Compound; Case; Theory; Remark; Result
amorphous SiO2 with 4.1 OH per nm²; "band of the antisymmetric Si-O stretch of O bonded to two Si (mixed with the rock of CH3 bonded to N; one mode per cell) at the reacting site after the step O-H* + SiMe3(NMe2) → O-SiMe2(NMe2)* + CH4, 1.5 nm² cell"; GGA-PBEsol; "not checked against measurements; one small patch, and a learned potential made the glass; the product may have lower forms; rough, from few k-points"; IR intensity per cell summed over both in-plane directions 410 km/mol
(0001)-oriented β-Si3N4 with 6.0 NH2 and 6.0 NH surface species per nm²; "band of the Si-N stretch of NH2 bonded to Hf and Si (mixed with the motion of the slab's own bonds; one mode per cell) at the reacting site after the step N-H* + Hf(NEtMe)4 → N-Hf(NEtMe)3* + HNEtMe, simulation cell of 1.5 nm²"; GGA-PBEsol; "not checked against measurements; the product may have lower forms"; IR intensity per cell with the field normal to the surface 75 km/mol
Si(100)-(2×1), with one OH and one H on each dimer, and every OH on the same side of the row; "band of the symmetric Si-O stretch of O bonded to two Si (mixed with the symmetric Si-C stretch of CH3 bonded to Si; motion of the slab's own bonds; one mode per cell) at the reacting site after the step O-H* + SiMe3(NMe2) → O-SiMe3* + HNMe2, 1.2 nm² cell"; r²SCAN+rVV10; "not checked against measurements; this method's intensities are noisy on Si and Ge, and weak ones by twofold or more; the product may have lower forms"; IR intensity per cell with the field normal to the surface 0.7 km/mol
clean Si0.75Ge0.25(001)-2×1; "band of the rock of GeH3 bonded to Si (mixed with the motion of the slab's own bonds; 2 modes per cell) at the reacting site after the step GeH4(g) → GeH3* + H* (at the two atoms of one dimer (bare Si and bare Si)), 2.4 nm² cell"; rev-vdW-DF2; "not checked against measurements; the product may have lower forms"; IR intensity per cell with the field normal to the surface 1.4 km/mol
fully OH-covered Si-face 4H-SiC(0001) surface (one OH on each surface Si); "band of the Si-O stretch of OH bonded to Si (mixed with the motion of the slab's own bonds; the lower in wavenumber of 2 such; 11 modes per cell), simulation cell of 1.0 nm²"; GGA-PBEsol; "not checked against measurements; an idealized termination"; IR intensity per cell with the field normal to the surface 0.0 km/mol
hydroxylated α-Al2O3(0001) surface with 15.3 bridging OH groups per nm²; "band of the bend of OH bonded to two Al and Hf (the higher in wavenumber of 2 such; 2 modes per cell) at the reacting site after the step O-HfCl3* + H2O → O-HfCl2(OH)* + HCl (earlier: HfCl4 binds at O-H and loses Cl as HCl), simulation cell of 1.4 nm²"; rev-vdW-DF2; "not checked against measurements; the product may have lower forms"; IR intensity per cell with the field normal to the surface 71 km/mol
bixbyite In2O3(111) hydroxylated to 3.4 bridging OH groups per nm²; band of the O-H stretch of OH bonded to two In (3 modes per cell), simulation cell of 1.8 nm²; r²SCAN+rVV10; not checked against measurements; IR intensity per cell with the field normal to the surface 37 km/mol
hydroxylated monoclinic ZrO2(-111), with 4.5 bridging OH per nm²; "band of the bend of OH bonded to two Zr (the higher in wavenumber of 2 such; 5 modes per cell) at the reacting site before the step O-H* + HfCl4 → O-HfCl3* + HCl, 1.3 nm² cell"; r²SCAN+rVV10; not checked against measurements; IR intensity per cell with the field normal to the surface 60 km/mol
clean AlN(10-10); band of the scissor of NH2 bonded to Al and N (one mode per cell) at the reacting site after the step N2H4(g) → N2H3* + H* (at two bonded surface atoms (bare Al and bare N)), simulation cell of 1.2 nm²; rev-vdW-DF2; "not checked against measurements; the product may have lower forms"; IR intensity per cell with the field normal to the surface 11 km/mol